DFT results

Task: estimate the DFT (PBEsol) result for an AuPt2Zn7(11-20) slab (space group P3m1) (6.4 Å thick film).
Answer: E_vac − E_F 4.60 eV

Q: What does HSE03 give for a neutral vacancy on the Cu sublattice (site 2 of 3) in Cu2GeTe3 (space group Fdd2) (24-atom host supercell)?
A: The DOS within ~0.4 eV of E_F is 0.260 states/eV per atom.

Q: What does r2SCAN meta-GGA give for Sn at the P position in ordered AlP0.125As0.75Sb0.125 (space group Pmm2) (sublattice concentration 1/4)?
A: The substitutional energy is 2.70 eV.

Q: What does PET-OMat-S (machine-learned potential) give for Ni at the Pt position (4-fold site) in AgPt3Sn4Sr2 (space group P-4m2) (sublattice concentration 1/12)?
A: The substitutional energy is 1.03 eV.

Task: estimate the HISS result for IrSc2 (space group Fd-3m).
Answer: DOS within ~0.4 eV of E_F 0.669 states/eV per atom

Q: What does DFT (PBEsol) give for a Pd3Pt4(0 1 0) slab (space group Immm) (5.9 Å thick film)?
A: The DOS within ~0.2 eV of E_F is 1.999 states/eV per atom.

Task: estimate the r2SCAN meta-GGA result for In at the Mg position in ordered Mg0.25Hg0.75S (space group P-43m) (sublattice concentration 1/4).
Answer: lattice constant a 5.894 Å, average distance from the dopant site to its 4 nearest neighbors 2.507 Å and volume change per atom 1.807 %

Task: estimate the OFR2 result for BSn3Zr5 (space group P63/mcm).
Answer: DOS within ~0.4 eV of E_F 0.610 states/eV per atom

Task: estimate the r2SCAN meta-GGA result for N at the O position in Ca6In2O (space group Fm-3m) (sublattice concentration 1/4) (remark: doubtful).
Answer: DOS within ~0.4 eV of E_F 0.679 states/eV per atom

Q: What does DFT-LDA give for Sn at the Sb position (site 2 of 2) in AsGa6P3Sb2 (space group P3m1) (sublattice concentration 1/6) (remark: doubtful: it includes the strain energy of another functional's geometry)?
A: The substitutional energy is 0.48 eV.

Task: estimate the HSE06 hybrid DFT result for Si at the As position in AsFO (space group Cc) (sublattice concentration 1/12) (remark: doubtful: differences from other cells or methods may come from unequal k-meshes, smearings or other settings).
Answer: max. atomic spin moment m_s 0.145 μB

Task: estimate the PET-OMat-S (machine-learned potential) result for AsSb2Se2 (space group C2/m) (remark: doubtful: it includes the strain energy of another functional's geometry).
Answer: formation energy per atom -0.14 eV per atom

Task: estimate the HISS result for a neutral vacancy on the Nb sublattice (site 1 of 3) in CMo5N7Nb3 (space group Pm) (32-atom host supercell).
Answer: DOS within ~0.4 eV of E_F 0.225 states/eV per atom

Q: What does r²SCAN+D3(BJ) give for an Ag7Al3(1 1 0) slab (space group Pmm2) (7.1 Å thick film) (remark: doubtful)?
A: The DOS within ~0.2 eV of E_F is 0.417 states/eV per atom.

Task: estimate the DFT (PBEsol) result for Sc2TeSe (space group R-3m).
Answer: DOS within ~0.4 eV of E_F 0.562 states/eV per atom

Task: estimate the MACE-MPA-0 (machine-learned potential) result for a SiU3(1 0 1) slab (space group I4/mcm) (7.3 Å thick film).
Answer: surface energy per unit area 1.61 J/m²

Task: estimate the r2SCAN meta-GGA result for Hf at the W position in h-O3W (space group P6/mmm) (16.7% Hf substitution).
Answer: total spin moment m_s of the cell 2 μB and max. atomic spin moment m_s 0.159 μB

Task: estimate the HISS result for a Fr2RbSb(0001) slab (space group P63/mmc) (12.0 Å thick film).
Answer: computed minimum direct band gap 0.770 eV

Task: estimate the r2SCAN meta-GGA result for an Ag4Al(1 0 0) slab (space group I4/m) (9.5 Å thick film).
Answer: surface energy per unit area 1.18 J/m²

Q: What does r2SCAN meta-GGA give for Cl at the C position (next to 3 Hf and 3 Zr) in C2Hf3N3Zr2 (space group Cm) (sublattice concentration 1/6)?
A: The substitutional energy is 1.94 eV.

Task: estimate the DFT-LDA result for MgPPt (space group Pmc21).
Answer: DOS within ~0.4 eV of E_F 0.266 states/eV per atom

Q: What does r2SCAN meta-GGA give for GaGe7Zr4 (space group C2)?
A: The DOS within ~0.4 eV of E_F is 0.226 states/eV per atom.

Q: What does DFT (PBEsol) give for Hg4Mg2SSe5 (space group P1)?
A: The formation energy per atom is -0.54 eV per atom.

Task: estimate the r2SCAN meta-GGA result for Al3Au2Y3 (space group P-62m).
Answer: DOS within ~0.4 eV of E_F 0.567 states/eV per atom

Q: What does HSE06 hybrid DFT give for a film with its surfaces parallel to the (10-10) planes of GeMn2 (thickness ~14 Å, Fe replacing the outermost Mn atoms)?
A: The DOS within ~0.2 eV of E_F is 0.334 states/eV per atom, the spin polarisation of the electronic states near the Fermi level is -22.83 % and the max. atomic spin moment m_s is 3.777 μB.

Task: estimate the r2SCAN meta-GGA result for Ga8As3PSb4 (space group R-3m).
Answer: DOS within ~0.4 eV of E_F 0.410 states/eV per atom and alloy formation enthalpy from the C2/m parent compounds Ga2PSb and Ga2AsSb 3.128 meV/atom

Q: What does LAK give for neutral F in an interstitial position in BeCl3Rb (space group Cmc21) (30 atoms per supercell, pure elements as reference) (remark: doubtful: it includes the strain energy of another functional's geometry)?
A: The formation enthalpy is -1.31 eV.

Q: What does DFT (PBEsol) give for the (010) surface of InAl2P3 (space group Cc) (11.9 Å film)?
A: The ionization potential is 5.54 eV.

Task: estimate the DFT (PBEsol) result for Co substituting for In in zinc-blende InSb (space group F-43m) (1 in 16) (remark: doubtful).
Answer: substitutional energy 1.64 eV

Task: estimate the TASK result for Cl2Se2Zr (space group C2/m).
Answer: electron band mass 0.69 m0

Task: estimate the r²SCAN+SOC result for an ordered Hf2.5Ti0.5Rh2(1 1 0) slab (space group P4/mmm) (9.2 Å thick film).
Answer: computed energy gap 0.00 eV

Task: estimate the rigid-ion Morse (force field) result for Ba3CaO6Sr2 (space group C2).
Answer: Hill shear modulus 36.10 GPa, Hill Young's modulus E_H 92.04 GPa, maximum zone-centre phonon frequency ω_max of the modelled cell 459.3 cm⁻¹, alloy formation enthalpy from the C2/m parent compounds Sr5CaO6 and Ba5CaO6 9.581 meV/atom, Poisson's ratio (Hill) 0.275 and polycrystalline longitudinal elastic wave velocity v_l 4.600 km/s